DFT results

formula, space group, method, result
Al6ScN7, P63, HSE06, calculated lowest direct bandgap 5.43 eV
Cu3CsO2, P-3m1, r2SCAN+U, calculated lowest direct bandgap 2.09 eV
Zn2AsBr, I-42d, HSE06, calculated lowest direct bandgap 2.30 eV
Au2NaKO4, C2/m, HSE06, calculated lowest direct bandgap 3.40 eV
Mg3HgSb8, C222, HSE06, calculated lowest direct bandgap 0.93 eV
Ti2PbBaO6, R3m, HSE06, calculated lowest direct bandgap 3.97 eV; calculated fundamental gap including spin–orbit effects 3.69 eV
Cs4Cu2Cd5S8, Pnc2, HSE06, calculated lowest direct bandgap 2.92 eV
RbBa2Zr2N4F, I4/mmm, HSE06, calculated lowest direct bandgap 2.18 eV